DFT results

Al<sub>2</sub>CuAg<sub>2</sub> (space group C2/m) | EAM (force field) | bulk modulus: 123 GPa
Ag<sub>2</sub>Na<sub>3</sub>Cl<sub>5</sub> (space group R-3m) | PBE (remark: without LO-TO splitting) | highest zone-center phonon frequency: 232 cm⁻¹
hexagonal close-packed lead(0001), 11.7 Å thick film | LDA | surface energy: 0.4 J/m² [observed: Pb (Fm-3m): mean surface energy 0.56 J/m² (generally measured just below melting point)]
ZrSiN2F2 (space group Fdd2) | SevenNet-l3i5 (machine-learned potential) | formation energy: -2.0 eV per atom
Th2Al (space group I4/mcm), (101) surface, 13.5 Å film | PBEsol | theoretical band gap: 0.0 eV [observed: bulk Th2Al (C16 (Al2Cu type), I4/mcm): band gap 0 eV (a metal, no gap)]
B3Al2P5 (space group Cm) | PBE | theoretical widest gap near the Fermi level: 0.365 eV | theoretical gap between filled and empty levels: 0.365 eV
WTiNaO<sub>4</sub> (space group P3m1), nanosheet, N = 2 layers | PBE+D3(BJ) | density of states within about 0.2 eV of the Fermi level: 0.430 states/eV per atom | spin polarisation near the Fermi level: 40.95 % | largest spin moment on one atom: 0.390 μB
indium antimonide (InSb), film, in (110) orientation,, approximately 9 Å thick, with As on the outermost Sb sites | HSE06 | electron affinity: 4.0 eV
Si2N2O (space group Cmc21), (010) surface, 11.0 Å film | PBE+D4 (remark: doubtful: it includes the strain energy of another functional's geometry) | surface energy: 2.3 J/m²
GaAl4Sb5 (space group R3m), Si substituting for Sb (site 3 of 5), 1 in 20 | PBEsol (remark: doubtful) | theoretical widest gap near the Fermi level: 0.595 eV [observed: Al0.8Ga0.2Sb (alloy, F-43m): band gap 1.49 eV (300 K, cast ingot, p-type 8.6e17 to 2.8e18 cm-3, optical)]
tetragonal zircon bismuth vanadate(110) (space group I4<sub>1</sub>/amd), 10.3 Å thick film | r2SCAN | mean distance to the nearest neighbour: 1.806 Å | distance between the film's outermost nuclei: 9.633 Å | shortest distance between two atoms: 1.661 Å
La2Pt3AuSn4 (space group Amm2) | LDA | theoretical band gap: 0.0 eV
Ba2PCl (space group R-3m), O substituting for Cl, 25% O | PBEsol | lattice constant a: 4.564 Å | lattice constant c: 21.96 Å | mean distance from the doped site to its 6 nearest neighbours: 3.166 Å | change in volume per atom: -3.688 %
WP2 (space group Cmc21), (010) surface, 11.2 Å film | PBE | work function: 4.9 eV
ordered GaTe<sub>0.25</sub>Se<sub>0.75</sub> (space group P3m1), substitutional Hg impurity at the Ga site (HgGa) (site 2 of 4), 1 of 16 replaced | r²SCAN+D3(BJ) (remark: doubtful: the moment doesn't fit the electron count, so bands are partly filled on this k-mesh) | net spin moment of the cell: 0.556 μB | largest spin moment on one atom: 0.090 μB
ZrHfSi<sub>2</sub>O<sub>8</sub> (space group I-4) | PBE | density: 6.271 g/cm³ | mean distance to the nearest neighbour: 1.746 Å | lattice constant a: 4.763 Å | lattice constant c: 10.60 Å | mean distance from Si to its 4 nearest neighbours: 1.665 Å
Ga<sub>4</sub>ZnMgO<sub>8</sub> (space group F-43m), neutral Ga vacancy (VGa), relative to the pure elements, supercell of 28 atoms | MACE-MPA-0 (machine-learned potential) | formation energy: 9.0 eV
monoclinic hafnium oxide | HSE06@PBE | theoretical widest gap near the Fermi level: 5.899 eV | theoretical gap between filled and empty levels: 5.899 eV [observed: band gap 6.0 eV (monoclinic, approximate)]
W<sub>4</sub>BO (space group I-4m2) | PBE | theoretical band gap: 0.0 eV
HgAg<sub>2</sub>SiTe<sub>4</sub>(100) (space group I-42m), 12.6 Å thick film | PBEsol | electron affinity: 4.5 eV
GaInO<sub>3</sub> (space group R3c) | HSE06@PBE | theoretical widest gap near the Fermi level: 3.296 eV | theoretical gap between filled and empty levels: 3.296 eV [observed: GaInO3 (β-Ga2O3 type, C2/m): band gap 3.3 eV (approximate)]
rock-salt thorium mononitride (space group Fm-3m), substitutional Cl impurity at the N site (ClN), 1 of 16 replaced | MACE-MPA-0 (machine-learned potential) | substitution energy: 1.7 eV
silicon carbide (SiC) (space group R3m), neutral Li interstitial (Li<sub>i</sub>), C-rich chemical potentials, 54 atoms per supercell, biaxial ε<sub>∥</sub> = +2% in (111) | PBE+D3(BJ) (remark: doubtful: it includes the strain energy of another functional's geometry) | formation energy: 1.1 eV
FeIn2S4 (space group I41/amd), O substituting for S, 1 in 16 | PBEsol | density of states within about 0.4 eV of the Fermi level: 0.383 states/eV per atom | spin polarisation near the Fermi level: -90.76 % | net spin moment of the cell: 16 μB | largest spin moment on one atom: 3.077 μB
chalcopyrite-type NaPN<sub>2</sub> | PET-MAD-S 1.6 (machine-learned potential) | formation energy: -0.8 eV per atom
Al2Cu (space group Cmcm), (010) surface, 11.7 Å film | PBEsol | theoretical band gap: 0.0 eV [observed: bulk Al2Cu (Al2Cu type, I4/mcm): band gap 0 eV (a metal, no gap)]
CdHgTeSe (space group Pm) | PBEsol | energy of mixing from CdHgTe2 and CdHgSe2 in the P3m1 structure: 7.331 meV/atom
thallium hexafluorosilicate (Tl<sub>2</sub>SiF<sub>6</sub>) (space group Fm-3m), neutral Tl vacancy (VTl), simulation box of 36 atoms | PBEsol | net spin moment of the cell: 0.996 μB | largest spin moment on one atom: 0.333 μB
ordered FeS<sub>0.25</sub>Te<sub>0.75</sub> (space group Fmm2) | PBE | net magnetic moment: 0.9 μB per atom
ordered Ga<sub>0.5</sub>Al<sub>0.5</sub>N(11-20) (space group P3m1), 6.2 Å thick film | LDA | theoretical smallest direct gap: 2.284 eV
InNi<sub>2</sub>La<sub>2</sub>(101) (space group P4/mbm), 5.2 Å thick film | r2SCAN (remark: doubtful: it includes the strain energy of another functional's geometry) | surface energy: 1.0 J/m²
LaYO2I2 (space group Imma), sheet, 2 layers | PBE+D3(BJ) | electron affinity: 2.8 eV